Compound & Symmetry & System & Method & Remark & Result \\
\hline
Sc₃Se₂S & No. 71 & -1% uniaxial strain along [001] & rSCAN & - & density of states N(E) averaged over approximately EF ± 0.2 eV 0.508 states/eV per atom \\
InSnBi & F-43m & - & DFT (LDA) & - & density of states N(E) averaged over approximately EF ± 0.2 eV 0.659 states/eV per atom; average Fermi velocity 8.906 10⁵ m/s \\
W₂TiSi₂C₅ & No. 160 & +3% uniaxial strain along [0001] & DFT-PBEsol & - & density of states N(E) averaged over approximately EF ± 0.2 eV 0.359 states/eV per atom; total energy per atom referenced to zero strain 11.06 meV per atom; tension-positive uniaxial stress 10.21 GPa \\
Hf₂ZrGa₃ & No. 65 & - & r2SCAN+SOC & - & density of states N(E) averaged over approximately EF ± 0.2 eV 0.590 states/eV per atom \\
Rh₅Ni & No. 123 & - & DFT-PBEsol & - & density of states N(E) averaged over approximately EF ± 0.2 eV 1.452 states/eV per atom; G_Hill 157.4 GPa; modulus of elasticity (Hill average) 398.6 GPa; C11 512.1 GPa; C12 139.5 GPa; C13 211.5 GPa \\
TaWCo₄ & No. 65 & on the lattice of TaWMo4 & DFT-HSE06 & - & density of states N(E) averaged over approximately EF ± 0.2 eV 0.526 states/eV per atom; spin polarisation in the vicinity of the Fermi level 4.80 %; highest spin magnetic moment among all atomic sites 2.056 μB \\
ordered ZrS₀.₅Se₀.₅Te & No. 156 & +1.6% uniaxial strain along [11-20] & DFT (LDA) & - & density of states N(E) averaged over approximately EF ± 0.2 eV 0.434 states/eV per atom \\
Ti₃Pt₂Al & No. 123 & - & DFT (LDA) & - & density of states N(E) averaged over approximately EF ± 0.2 eV 1.035 states/eV per atom \\
Ru₃Al₅ & No. 107 & - & HISS & - & density of states N(E) averaged over approximately EF ± 0.2 eV 0.214 states/eV per atom \\
Y₃B₂ & No. 166 & - & LDA (VWN) & - & density of states N(E) averaged over approximately EF ± 0.2 eV 1.094 states/eV per atom \\
PtCd3 & P4/mmm & on the lattice of PtAu3 & DFT-PBEsol & - & density of states N(E) averaged over approximately EF ± 0.2 eV 0.312 states/eV per atom \\
NiAs-type aluminum arsenide & No. 194 & +1.2% biaxial strain in the (0001) plane & DFT-r2SCAN & - & density of states N(E) averaged over approximately EF ± 0.2 eV 0.133 states/eV per atom; total energy per atom referenced to zero strain 2.885 meV per atom; average in-plane normal stress (+ tensile, − compressive) 2.211 GPa \\
VTa2 & P-3m1 & - & optB88-vdW & - & density of states N(E) averaged over approximately EF ± 0.2 eV 1.562 states/eV per atom; average Fermi velocity 3.150 10⁵ m/s \\
FePtCu₂ & No. 99 & - & r2SCAN+rVV10 & - & density of states N(E) averaged over approximately EF ± 0.2 eV 0.475 states/eV per atom; average Fermi velocity 5.488 10⁵ m/s; spin polarisation in the vicinity of the Fermi level -40.24 %; highest spin magnetic moment among all atomic sites 3.171 μB \\
LaCu2Ni3 & P6/mmm & - & DFT (LDA) & - & density of states N(E) averaged over approximately EF ± 0.2 eV 0.561 states/eV per atom \\
NbAuLi & No. 67 & - & BLYP & doubtful: it relaxed to a cell whose proportions differ from the given one's by over 8% & density of states N(E) averaged over approximately EF ± 0.2 eV 0.582 states/eV per atom \\